DFT results

Co1 Mn1 (Pmma), pressurized to 2 GPa | HSE06 | DOS within ~0.2 eV of E$_F$: 0.428 states/eV per atom | avg. Fermi velocity v$_F$: 5.771 10⁵ m/s